Calculated properties

According to HSE06-D3(BJ)//r²SCAN+rVV10, the reaction SiHCl3(g) → SiHCl2* + Cl* (dissociative adsorption; SiHCl2 goes to the Ge atom and Cl to the Si atom) at two neighbouring rebonded atoms at a step's foot (bare Si and bare Ge) on H-covered Si(001)-(2×1) with rebonded SB step edges, apart from the reacting sites (4.73 nm² cell) (remark: not checked against measurements) has a pre-reaction adsorption energy, negative when bound of -0.63 eV and a ΔE_rxn from the separated reactants to the product of -2.53 eV.
At the rev-vdW-DF2//r²SCAN+rVV10 level, the etch step (*Ge)2SiCl2 + Cl2(g) → (*Ge)SiCl3 + *GeCl (Cl2 breaking the Si-Ge back bond; once the site has reacted with 1 Cl2; Ge in place of two of the site's Si neighbours) on dimer-reconstructed Si(100)-(2×1) surface with each dimer atom capped by one Cl (1.18 nm² cell) (remark: not checked against measurements; includes the strain of a crowded layer) shows a binding energy of the reactant on the surface before reaction (negative if bound) of -0.15 eV and a ΔE from the separated reactants to the product of -2.36 eV.
According to HSE06-D3(BJ)//r²SCAN+rVV10 with a CCSD(T) cluster correction, the etch step (*Ge)3GeCl + MeOH(g) → (*Ge)3Ge(OCH3) + HCl(g) (MeOH replacing Cl) on Ge(111), with one Cl on each top Ge atom (1.25 nm² cell) (remark: not checked against measurements) has an initial-state adsorption energy E_ad (negative for binding) of -0.19 eV, an energy of the separated products relative to the separated reactants of 0.40 eV, a reaction energy from separated reactants to adsorbed products of 0.22 eV and a desorption energy E_des of the volatile product of 0.18 eV.
According to r²SCAN+rVV10, the etch step (*O)3Si(OH) + HF(g) → (*O)3SiF + H2O(g) (HF replacing OH) on α-cristobalite SiO2(101) with 4.9 single Si-OH groups per nm² (1.63 nm² cell) (remark: not checked against measurements) has a binding energy of the reactant on the surface before reaction (negative if bound) of -0.70 eV, a net reaction energy including product desorption, relative to the separated reactants of -0.24 eV, an energy of reaction at the most favorable site found, from isolated reactants to desorbed products of -0.34 eV, a reaction energy from the separated reactants to the adsorbed products, before desorption of -0.63 eV and a desorption energy of the product molecule of 0.38 eV.
At the ωB97M-V//r²SCAN+rVV10 level, the ligand transfer F* + Hacac → acac* + HF, which hands acac to a top Zr atom (originally bonded to 6 F) on β-ZrF4(100) surface (1.54 nm² cell) (remark: not checked against measurements) shows a binding energy of the reactant on the surface before reaction (negative if bound) of -1.98 eV, a net reaction energy including product desorption, relative to the separated reactants of -1.09 eV, a reaction energy from the separated reactants to the adsorbed products, before desorption of -1.56 eV, a desorption energy of the product molecule of 0.47 eV and an overall reaction energy for the lowest-energy surface structure found, separated reactants to separated products of -1.19 eV.
According to ωB97M-V//r²SCAN+rVV10, the reaction N-H* + Hf(NMe2)4 → N-Hf(NMe2)3* + HNMe2 (first ligand exchange) on amorphous Si3N4 with 4.3 NH2 and 4.3 NH per nm² (1.16 nm² cell) (remark: not checked against measurements; a more strongly bound state lies off this path; one patch of a glass that a learned potential made) has a pre-reaction adsorption energy, negative when bound of -1.27 eV.
At the ωB97M-V//r²SCAN+rVV10 with a CCSD(T) cluster correction level, the reaction H2(g) + Cl* → H* + HCl(g) (exchange with a surface group; the two bonds swap partners) at a surface Si atom on otherwise H-covered 4H-SiC(0001) (a neighbouring Si bears H, 0.98 nm² cell) (remark: not checked against measurements) shows a pre-reaction adsorption energy, negative when bound of -0.04 eV, an overall reaction energy, from separated reactants to separated products of 0.98 eV, a reaction energy from separated reactants to adsorbed products, before desorption of 0.86 eV and a desorption energy E_des (gaseous product) of 0.12 eV.
According to ωB97M-V//r²SCAN+rVV10, the reaction O-H* + ZrCl4 → O-ZrCl3* + HCl (first ligand exchange) on OH-terminated amorphous HfO2 (6.7 OH/nm²) (1.19 nm² cell) (remark: not checked against measurements; one patch of a glass that a learned potential made) has a pre-reaction adsorption energy, negative when bound of -2.93 eV, an overall reaction energy, from separated reactants to separated products of -1.59 eV, an energy of reaction from isolated reactants to isolated products, at the best site identified of -1.67 eV, a reaction energy from separated reactants to adsorbed products, before desorption of -1.50 eV and a desorption energy E_des (gaseous product) of -0.08 eV.